DFT results

[r2SCAN+rVV10] AlOF in the amorphous phase, reaction Al* + 3 F* + HCl(g) → Al vacancy + AlF2Cl(g) + HF(g) at a top Al atom (originally bonded to 4 F and 2 O), rebuilt surface, 1.39 nm² simulation cell (remark: this method missed its lab check on which materials etch; one site of one small amorphous model): overall reaction energy per atom removed = 5.80 eV
[r2SCAN+rVV10] bulk solid phase of NiCl₂ in R-3m, etch reaction NiCl2(s) + NH3(g) → NiCl(NH2)(g) + HCl(g): overall reaction energy per atom removed = 3.57 eV
[r2SCAN+rVV10] F-terminated α-Al₂O₃(0001) (15.3 F/nm²), reaction Al* + 3 F* + 2 HNMe2(g) → Al vacancy + AlF(NMe2)2(g) + 2 HF(g) at a top Al atom (originally bonded to 3 O and 3 F), 1.37 nm^2 surface supercell (remark: this method missed its lab check on which materials etch): overall reaction energy per atom removed = 6.87 eV
[HSE06-D3(BJ)//r2SCAN+rVV10] amorphous AlF3, reaction Al* + 3 F* + HCOOH(g) → Al vacancy + AlF2(HCOO)(g) + HF(g) at a top Al atom (originally bonded to 5 F), 1.39 nm² cell (remark: r2SCAN+rVV10 missed its lab check on which materials etch; one site of one small amorphous model): overall reaction energy per atom removed = 3.59 eV
[r2SCAN+rVV10] ZrF₄ (β polymorph), (100) surface, reaction Zr* + 4 F* + 2 SiH4(g) → Zr vacancy + ZrH2F2(g) + 2 SiH3F(g) at a top Zr atom (originally bonded to 6 F), 1.54 nm^2 surface supercell (remark: this method missed its lab check on which materials etch): overall reaction energy per atom removed = 5.77 eV
[ωB97M-V//r2SCAN+rVV10] amorphous HfO2 with 6.7 F per nm², reaction Hf* + 4 F* + CH4(g) → Hf vacancy + HfF3(CH3)(g) + HF(g) at a top Hf atom (originally bonded to 5 F and 1 O), 1.19 nm² cell (remark: r2SCAN+rVV10 missed its lab check on which materials etch; one patch of a glass that a learned potential made; the surface is metastable, as it has a lower form): overall reaction energy per atom removed = 6.69 eV
[rev-vdW-DF2//r2SCAN+rVV10] HfF₄ (100), reaction Hf* + 4 F* + iPrOH(g) → Hf vacancy + HfF3(OiPr)(g) + HF(g) at a top Hf atom (originally bonded to 6 F), 1.52 nm^2 surface supercell (remark: r2SCAN+rVV10 missed its lab check on which materials etch): overall reaction energy per atom removed = 3.00 eV
[RPBE//r2SCAN+rVV10] fluorinated β-Ga2O3(010), with 11.6 F per nm², reaction Ga* + 3 F* + NH3(g) → Ga vacancy + GaF3(NH3)(g) at a top Ga atom (originally bonded to 3 F and 2 O), 1.37 nm² cell (remark: not checked against measurements; the surface is metastable, as it has a lower form): overall reaction energy per atom removed = 0.91 eV
[HSE06-D3(BJ)//r2SCAN+rVV10] fluorinated bixbyite In₂O₃(111) with 3.4 F/nm², reaction In* + 3 F* + 3 Hacac(g) → In vacancy + In(acac)3(g) + 3 HF(g) at a top In atom (originally bonded to 3 O and 3 F), 1.78 nm^2 surface supercell (remark: r2SCAN+rVV10 missed its lab check on which materials etch): overall reaction energy per atom removed = 4.56 eV
[RPBE//r2SCAN+rVV10] (101̄0) surface of fluorinated wurtzite-type ZnO, 11.9 F atoms/nm², reaction Zn* + 2 F* + 2 Al(CH3)3(g) → Zn vacancy + Zn(CH3)2(g) + 2 AlF(CH3)2(g) at a top Zn atom (originally bonded to 4 F and 1 O), 1.34 nm^2 surface supercell (remark: r2SCAN+rVV10 missed its lab check on which materials etch; the surface is metastable, as it has a lower form): overall reaction energy per atom removed = -1.02 eV
[r2SCAN+rVV10] LaF₃ (0001), reaction La* + 3 F* + 2 CO(g) → La vacancy + LaF3(CO)2(g) at a top La atom (originally bonded to 9 F), 1.33 nm^2 surface supercell (remark: not checked against measurements): overall reaction energy per atom removed = 5.66 eV
[r2SCAN+rVV10] InF₃ (011̄2), reaction In* + 3 F* + 3 CH3OH(g) → In vacancy + In(OCH3)3(g) + 3 HF(g) at a top In atom (originally bonded to 6 F), 1.17 nm^2 surface supercell (remark: this method missed its lab check on which materials etch): overall reaction energy per atom removed = 6.14 eV